ZrCo7 [P-6m2], on the lattice of TiCo7 / DFT (PBEsol) / K0 270 GPa